DFT results

[DFT-r2SCAN] m-hafnium oxide, O vacancy, fourfold O site, charge +2 (remark: a lower structure may have been missed; this charge state may not be the stable one): distance of the nearest oxygen neighbor from the vacancy center = 2.19 Å, O-to-vacancy distance d(O–vac) for the 2nd closest O atom = 2.31 Å, vacancy–Hf distance (2 nearest Hf atoms) = 2.34 Å, radial distance r from the vacancy centre (3rd nearest Hf atom) = 2.39 Å, radial distance r from the vacancy to its 4th nearest hafnium atom = 2.42 Å, radial distance r from the vacancy centre (3rd nearest O atom) = 2.46 Å